With r²SCAN, we obtain for YMg4Na3 (P4/mmm) a density of states within about 0.2 eV of the Fermi energy of 0.627 states/eV per atom.
Calculations on CoPtAg2Al4 (P4mm) with GGA-PBEsol yield a total magnetic moment per atom of 0.07 μ_B/atom.